{"compound": "MgZn5S6", "space_group": "#21", "method": "AM05", "electron effective mass [m₀]": 0.18}
{"compound": "KTlI2", "space_group": "#166", "system": "at 2 GPa", "method": "vdW-DF-cx", "electron effective mass [m₀]": 0.37}
{"compound": "BaSr3O4", "space_group": "#65", "method": "HSE12", "remark": "doubtful", "electron effective mass [m₀]": 0.51}
{"compound": "C5FeO5", "space_group": "#15", "system": "at 6 GPa", "method": "mTASK", "electron effective mass [m₀]": 3.23}
{"compound": "Ca2ScBiO6", "space_group": "Fm-3m", "method": "LAK", "electron effective mass [m₀]": 0.53}
{"compound": "LaLiCdAs2", "space_group": "#156", "system": "-1.5% biaxial strain in the (0001) plane", "method": "PBEsol", "electron effective mass [m₀]": 0.37}
{"compound": "C7H8S", "space_group": "P21", "system": "at 6 GPa", "method": "SCC-DFTB+LJ (tight binding)", "remark": "doubtful", "electron effective mass [m₀]": 3.87}
{"compound": "ZrS2", "space_group": "#186", "system": "-1% biaxial strain in the (0001) plane", "method": "rev-vdW-DF2", "electron effective mass [m₀]": 0.63}
{"compound": "RuN3O3I", "space_group": "#186", "system": "on the lattice of RuN3O3Br", "method": "rVV10", "remark": "doubtful", "electron effective mass [m₀]": 4.99}
{"compound": "orpiment (As2S3)", "space_group": "#14", "method": "r2SCAN+D3(BJ)", "electron effective mass [m₀]": 1.05}
{"compound": "Sr2ScNbO6", "space_group": "P4/mcc", "method": "r2SCAN", "remark": "doubtful", "electron effective mass [m₀]": 0.93}
{"compound": "BiAlCl6", "space_group": "#148", "method": "PBEsol", "electron effective mass [m₀]": 1.02}
{"compound": "ZrPtSn2S8", "space_group": "#12", "method": "PBEsol", "electron effective mass [m₀]": 0.39}
{"compound": "AlGaN2", "space_group": "P3m1", "method": "LDA", "electron effective mass [m₀]": 0.26}
{"compound": "NaTlAu2I4", "space_group": "#23", "method": "r2SCAN", "remark": "doubtful", "electron effective mass [m₀]": 1.20}
{"compound": "Mg2CdZnO4", "space_group": "#156", "system": "+2.4% biaxial strain in the (0001) plane, other dimensions held", "method": "optPBE-vdW", "electron effective mass [m₀]": 0.25}
{"compound": "AsIn2AlO6", "space_group": "#146", "method": "r2SCAN-L", "electron effective mass [m₀]": 1.40}
{"compound": "C5H11NO2", "space_group": "#14", "system": "at 2 GPa", "method": "r2SCAN+D3(BJ)", "remark": "doubtful: two programs disagree under rVV10", "electron effective mass [m₀]": 3.19}
{"compound": "SrO", "space_group": "Pm-3m", "method": "LDA", "electron effective mass [m₀]": 0.47, "measured": "SrO (Fm-3m): electron mass = 0.77 m_e (polaron, Hall mobility)"}
{"compound": "Na2LiWO3Br3", "space_group": "#146", "method": "HLE16", "electron effective mass [m₀]": 3.40}
{"compound": "CBr2S4", "space_group": "#33", "method": "r2SCAN+rVV10", "electron effective mass [m₀]": 0.54}
{"compound": "Pb3CdSe4", "space_group": "#166", "method": "r2SCAN+rVV10", "remark": "doubtful", "electron effective mass [m₀]": 0.16}
{"compound": "Ag4TeO4S", "space_group": "#198", "method": "r2SCAN", "electron effective mass [m₀]": 0.34}
{"compound": "Mg2SnSiN4", "space_group": "#121", "system": "at 1.5 GPa", "method": "HSE06", "electron effective mass [m₀]": 0.26}